Computed values

| formula | space group | system | theory | result |
|---|---|---|---|---|
| Fe6NiRh4Ga | Pmmm | double counting: fixed, bands: r2scan, kelvin: 600 | r²SCAN+DMFT at 600 K with a fixed double counting, paramagnetic | paramagnetic DMFT band gap 0.0 eV; largest PM-state long-lived site magnetic moment along one axis calculated with DMFT 2.78 Bohr magnetons; maximum instantaneous local moment along a single axis (DMFT) 2.95 Bohr magnetons |
| TiNbMn3Fe | P63mc | double counting: fixed, bands: r2scan, kelvin: 600 | r²SCAN+DMFT at 600 K with a fixed double counting, paramagnetic | paramagnetic DMFT band gap 0.0 eV; largest PM-state long-lived site magnetic moment along one axis calculated with DMFT 0.53 Bohr magnetons; maximum instantaneous local moment along a single axis (DMFT) 2.08 Bohr magnetons |
| NbCrMnGaC2 | P-6m2 | double counting: fixed, bands: r2scan, kelvin: 600 | r²SCAN+DMFT at 600 K with a fixed double counting, paramagnetic | paramagnetic DMFT band gap 0.0 eV; largest PM-state long-lived site magnetic moment along one axis calculated with DMFT 1.27 Bohr magnetons; maximum instantaneous local moment along a single axis (DMFT) 2.28 Bohr magnetons |
| HfTiCrC | P4mm | double counting: fixed, bands: pbesol, kelvin: 600 | PBEsol+DMFT at 600 K with a fixed double counting, paramagnetic | paramagnetic DMFT band gap 0.0 eV; largest PM-state long-lived site magnetic moment along one axis calculated with DMFT 2.68 Bohr magnetons; maximum instantaneous local moment along a single axis (DMFT) 3.15 Bohr magnetons |
| Fe7AlN2 | Fm-3m | double counting: fixed, bands: r2scan, kelvin: 600 | r²SCAN+DMFT at 600 K with no U on the anions and a fixed double counting, paramagnetic | paramagnetic DMFT band gap 0.0 eV; largest PM-state long-lived site magnetic moment along one axis calculated with DMFT 2.62 Bohr magnetons; maximum instantaneous local moment along a single axis (DMFT) 2.84 Bohr magnetons |
| Ba3Fe4Zn2As4P2 | I4/mmm | double counting: fixed, kelvin: 600 | PBEsol+DMFT at 600 K with a fixed double counting, paramagnetic | paramagnetic DMFT band gap 0.0 eV; DMFT mass enhancement 2.10; γ_DMFT per f.u. 36.5 mJ/(mol K²); largest PM-state long-lived site magnetic moment along one axis calculated with DMFT 1.00 Bohr magnetons; maximum instantaneous local moment along a single axis (DMFT) 2.08 Bohr magnetons |
| Ti2FeCo2Sb3 | P3m1 | double counting: fixed, kelvin: 600 | r²SCAN+DMFT at 600 K with a fixed double counting, paramagnetic | paramagnetic DMFT band gap 0.0 eV; largest PM-state long-lived site magnetic moment along one axis calculated with DMFT 2.01 Bohr magnetons; maximum instantaneous local moment along a single axis (DMFT) 2.42 Bohr magnetons |
| MgTi4Mn2 | I4/mmm | double counting: fixed, bands: r2scan, kelvin: 600 | r²SCAN+DMFT at 600 K with a fixed double counting, paramagnetic | paramagnetic DMFT band gap 0.0 eV; largest PM-state long-lived site magnetic moment along one axis calculated with DMFT 1.90 Bohr magnetons; maximum instantaneous local moment along a single axis (DMFT) 2.65 Bohr magnetons |